First-principles data

formula, symmetry, case, functional, average displacement of first-nearest-neighbor atoms away from the defect site [Å], maximum change in position of a host atom [Å]
Zr2HfN3, "I4/mmm, #139", "neutral missing Zr atom (V_Zr), supercell size: 30 atoms", PBEsol, 0.076, 0.119
TiZrN2, "P3m1, #156", "neutral missing Zr atom (V_Zr), supercell size: 36 atoms", r2SCAN, 0.081, 0.081
InIrLi2, "F-43m, #216", "neutral In-on-Li antisite defect (In_Li) (next to 4 Ir and 4 Li), supercell size: 32 atoms", PBEsol, 0.022, 0.061
Ge6Si, C2/m, "neutral Ge vacancy (site 5 of 6), 56-atom cell", PBE, -0.606, 2.232
Ge3Si3N8, "P-6, #174", "neutral missing N atom (V_N) (next to 1 Ge and 2 Si), supercell size: 28 atoms", PBEsol, -0.117, 0.359
Pd4Y3, "R-3, #148", "neutral missing Pd atom (V_Pd) (site 1 of 3), supercell size: 28 atoms", r2SCAN, -0.026, 0.062
Hf2CSn MAX phase, P63/mmc, "neutral Hf vacancy, 32-atom cell", PBE, 0.100, 0.100
MoHfTi2C4, "P2/m, #10", "neutral missing C atom (V_C) (next to 1 Hf, 2 Mo and 3 Ti), supercell size: 32 atoms", PBE, 0.117, 0.145
fluorite-type cobalt disilicide, "Fm-3m, #225", "neutral missing Si atom (V_Si), supercell size: 24 atoms", PBEsol, -0.014, 0.014
AlInO3, R32, "neutral Al-on-In antisite, 40-atom cell", PBEsol, -0.173, 0.240
hafnium carbide, "I4/mmm, #139", "neutral missing Hf atom (V_Hf), biaxial ε∥ = -0.8% on (001), 32 atoms/cell", PBE, 0.090, 0.101
gallium phosphide, "R-3m, #166", "neutral Ga-on-P antisite defect (Ga_P), supercell size: 28 atoms", PBE, 0.084, 0.105
spinel Rh2MgO4, -, "neutral missing Mg atom (V_Mg), supercell size: 28 atoms", PBE, 0.172, 0.173
SnSi11, "R3, #146", "neutral missing Sn atom (V_Sn), supercell size: 48 atoms", LDA, -0.459, 0.476
IrPt, R-3m, "neutral Pt vacancy, 32-atom cell", r2SCAN, -0.057, 0.107
Li2BrI, "P3m1, #156", "neutral missing Br atom (V_Br), supercell size: 36 atoms", PBEsol, -0.088, 0.261